BiSbTe$_{3}$ (P2/m), carbon substituting for bismuth, an ordered alloy
functional: DD-RSH-CAM
distance from the C atom to its nearest neighbour, Te (charge +1): 2.06 Å
displacement of the C atom from the lattice site (charge +1): 1.32 Å
distance from the C atom to its nearest neighbour, Te (charge 0): 2.09 Å
displacement of the C atom from the lattice site (charge 0): 1.29 Å
distance from the C atom to its nearest neighbour, Te (charge -1): 2.24 Å
displacement of the C atom from the lattice site (charge -1): 0.54 Å

otherwise clean Si0.75Ge0.25(001)-2×1, band of the Si-H stretch of SiH bonded to Ge and two Si (one mode per cell) at the reacting site before the step H* + H* → H2(g) (at the two atoms of one dimer (Si-H and Si-H)), 2.4 nm² cell
functional: rev-vdW-DF2
remark: not checked against measurements
infrared intensity (per cell, field normal to the surface): 7.5 km/mol

Al$_{3}$N$_{4}$Y (Cm), platinum substituting for aluminum, an ordered alloy, on the 2a site with 4 N neighbours at a mean 1.95 Å
functional: DFT (r2SCAN)
remark: this charge state isn't settled
distance from the Pt atom to its nearest neighbour, N (charge +1): 1.93 Å
displacement of the Pt atom from the lattice site (charge +1): 0.10 Å

In2O3 (Ia-3) with Y on 1.56% of the In sites (4.8×10²⁰ cm⁻³), periodic array of neutral dopants, site beside 6 O, at the undoped r2SCAN lattice, site symmetry 2, no spin-orbit coupling
functional: DFT (r2SCAN)
remark: not checked against measurements; another form is close in energy, and other methods may prefer it
dopant scattering potential for electrons (rms matrix element times cell volume, between states 0.54 Å⁻¹ apart and 0.99 eV from the band edge): 56 eV Å³

α-quartz SiO2(10-10) with 7.6 vicinal silanols per nm², band of the O-H stretch of hydrogen-bonded OH bonded to Si (3 modes per cell) at the reacting site before the step O-H* + HfCl4 → O-HfCl3* + HCl, 1.3 nm² cell
functional: r²SCAN+rVV10
remark: such values missed their lab check in r2SCAN+rVV10
harmonic wavenumber of the band's lowest mode: 3406 cm-1
harmonic wavenumber of the band's highest mode: 3420 cm-1

wurtzite AlN (P63mc), Ti on Al's site next to interstitial H, charge -2, spin 1, about Cs symmetry, nucleus: Al with 4 N at 1.83 to 1.91 Å, 3.23 Å from the atom with the most spin, mean of 2 alike
functional: DD-PBE0 on HSE06 geometries
remark: the isotropic part lacks core polarization
isotropic ²⁷Al hyperfine coupling a: 5.49 MHz
axial ²⁷Al hyperfine coupling b (A∥ = a + 2b): 0.52 MHz

Ge (Fd$\bar{3}$m), periodically ordered alloy containing 1 Be_Ge per 16 Ge lattice sites, neutral Ge15Be cell of symmetry F-43m
functional: DFT (r2SCAN)
mean lattice constant a (of the host's cell): 5.623 Å

O interstitial defect in amorphous InGaZnO$_{4}$
functional: DD-PBE0
remark: a learned potential made the glass; not checked against measurements; it may sooner change its charge at some sites; a lower hop is often missed
standard deviation over sites of the lowest single-hop barrier (charge -2, the spare oxide ion moves on): 0.32 eV

hydroxylated α-Al$_{2}$O$_{3}$(0001) termination with 15.3 μ-OH/nm², Ta atom (in Cl3Ta; bonded to 3 Cl, and to 3 O of the surface) of the adsorbed product of the step O-H* + O-TaCl4* → (O)2TaCl3* + HCl (earlier: TaCl5 binds at O-H and loses Cl as HCl), coverage 0.73 per nm²
functional: HSE06 ΔSCF on r²SCAN+rVV10 geometries
remark: not checked against measurements; the product may have lower forms; less sure for a transition metal in a compound
core-level Ta 4f7/2 binding-energy shift (relative to Ta bonded to 5 Cl in gaseous TaCl5): -3.17 eV

amorphous-phase Ga$_{2}$O$_{3}$, Ga atom (neighbours O at 1.84, 1.85, 1.89 and 1.91 Å; nearest metal Ga at 3.01 Å; 4.41 Å from the defect) at an O vacancy with one H 2.5 Å away (charge 0; as H on metal; the missing O was bonded to 3 Ga; the metals nearest to the vacant site are Ga at 1.8 Å, Ga at 1.8 Å, Ga at 2.5 Å, Ga at 3.1 Å and Ga at 3.4 Å)
functional: HSE06 on r²SCAN geometries
remark: not checked against measurements; a learned potential made the glass; this method's Ga and In couplings were 30 to 70% too small in two measured radicals; the isotropic part lacks core polarization; this form is never the stable one in HSE06
isotropic ⁶⁹Ga hyperfine coupling: 87.0 MHz
principal ⁶⁹Ga hyperfine value (smallest in size): 83.0 MHz
principal ⁶⁹Ga hyperfine value (middle in size): 84.0 MHz
principal ⁶⁹Ga hyperfine value (largest in size): 95.0 MHz

Bi$_{3}$SbTe$_{6}$ (R$\bar{3}$m), argon interstitial defect, an ordered alloy
functional: r²SCAN+rVV10
Bader charge of the Ar atom (defect charge 0): -0.11 e

one-third dissociated H$_{2}$S monolayer on zinc-blende ZnS(110) (one molecule per surface Zn, fragments SH and H), band of the bend of SH bonded to Hf and Zn (the highest in wavenumber of 4 such; one mode per cell) at the reacting site after the step S-H* + HfCl4 → S-HfCl3* + HCl, 1.2 nm² cell
functional: rev-vdW-DF2
remark: the product may have lower forms
harmonic wavenumber: 638 cm-1

adsorbate-free (100) surface of Si$_{0.5}$Ge$_{0.5}$ with p(2×2)-ordered tilted dimers, As atom (bonded to 3 H, and to Si of the surface) of intact adsorbed AsH3, coverage 0.82 per nm²
functional: PBEsol ΔSCF on r²SCAN+rVV10 geometries
remark: its lab check passed, but had no case like this; one random arrangement of the alloy; its calibration, in a metal, may not carry over; at best metastable, as a reacted form is lower
core-level As 3d5/2 binding energy (from the vacuum level of the adsorbate-free surface, calibrated to one measured line): 48.24 eV

CTa$_{2}$ (P$\bar{3}$m1), beryllium substituting for tantalum, rich limits set by the pure elements or spontaneous vacancies, ignoring other compounds
functional: optB86b-vdW on r²SCAN geometries
remark: not checked against measurements
solution energy (Ta-rich, Be from bulk Be): 3.29 eV
solution energy (C-rich, Be from bulk Be): 2.30 eV

GaAs model cluster Ga(OH)$_{2}$(H$_{2}$O)-AsH$_{2}$ at the third transition state of its gallium–arsenic bond cleavage by HF in aqueous medium, 1 further explicit water, etchant at 1 mol/L, a path on which the metal first binds the new group; at this point: Ga-As breaks
functional: B3LYP-D4/C-PCM
Ga-As distance (bond to the leaving group): 3.621 Å
magnitude of the imaginary frequency: 36 cm-1

amorphous Si3N4 with 4.3 NH2 and 4.3 NH per nm², band of the symmetric N-H stretch of NH2 bonded to Si (2 modes per cell) at the reacting site before the step N-H* + Hf(NMe2)4 → N-Hf(NMe2)3* + HNMe2, 1.2 nm² cell
functional: r²SCAN+rVV10
remark: not checked against measurements; one small patch, and a learned potential made the glass
infrared intensity (per cell, field normal to the surface): 2.5 km/mol